{"compound": "Cu3AlGa2Te6", "space_group": "Cm", "system": "Cm atomic arrangement with 53% mixed pairs", "method": "DFT-PBEsol", "energy relative to the P31m order [meV/atom]": -41.52}
{"compound": "IrRhZnGa", "space_group": "F-43m", "method": "DFT (LDA)", "formation energy [eV per atom]": -0.5}
{"compound": "Sn5Si10C", "space_group": "P3m1", "method": "DFT (r2SCAN)", "formation energy [eV per atom]": 0.3}
{"compound": "ordered NiSi0.25Ge0.75", "space_group": "Pm", "system": "biaxially strained by -1.5% in the (010) plane", "method": "DFT (r2SCAN)", "lattice constant a [Å]": 5.209, "lattice constant b [Å]": 3.458, "lattice constant c [Å]": 5.677, "density [g/cm³]": 7.808, "mean distance to the nearest neighbour [Å]": 2.301, "shortest distance from Si to its first shell of neighbours [Å]": 2.251}
{"compound": "K2Ge2F4ICl", "space_group": "Pm", "method": "vdW-DF-cx", "volume [Å³ per atom]": 25}
{"compound": "C14 TaCo2", "system": "biaxially strained by +1% in the (0001) plane", "method": "DFT-PBEsol", "theoretical band gap [eV]": 0.0}
{"compound": "Zn3S2Se", "space_group": "P6_3mc", "system": "at p = 2 GPa", "method": "hybrid DFT (HSE06)", "theoretical smallest direct gap [eV]": 2.961}
{"compound": "cubic perovskite thallium manganese fluoride", "system": "+2% [001] uniaxial strain", "method": "DFT-PBEsol", "volume [Å³ per atom]": 15}
{"compound": "ordered Mg0.25Zn0.75Po", "space_group": "P-43m", "method": "hybrid DFT (HSE06)", "mean electron effective mass [electron masses]": 0.04}
{"compound": "RuFeIr6", "space_group": "P4/mmm", "method": "PET-OMat-S (machine-learned potential)", "volume [Å³ per atom]": 14}
{"compound": "Ta2VO6", "space_group": "P42/mnm", "system": "+3% biaxial strain in the (001) plane", "method": "DFT (LDA)", "remark": "not the ground state", "net magnetic moment [μB per atom]": 0.3}
{"compound": "ordered LaTa0.5Nb0.5O4", "space_group": "C2", "system": "biaxially strained by +1.6% in the (100) plane", "method": "evGW0@r2SCAN", "theoretical smallest direct gap [eV]": 6.217}